Simulation summary

[r²SCAN on HSE06 geometries] 2H-aluminum nitride, N interstitial next to B replacing Al, charge +1, spin 1, about Cs symmetry, nucleus: N with 4 Al at 1.84 to 1.87 Å, 2.64 Å from the atom with the most spin (remark: the ground state is unsure): e²Qq/h (¹⁴N) = -0.37 MHz, ∫(ρ↑ − ρ↓) dV over the atom's Voronoi cell = 0.049 electrons
[r²SCAN on HSE06 geometries] wurtzite gallium nitride (space group #186), interstitial F atom next to Ge replacing Ga, charge +1, spin 1/2, about C1 symmetry, nucleus: N with 4 Ga at 1.94 to 1.97 Å, 2.74 Å from the atom with the most spin (remark: this charge is never the stable one): e²Qq/h (¹⁴N) = 0.22 MHz, ∫(ρ↑ − ρ↓) dV over the atom's Voronoi cell = 0.084 electrons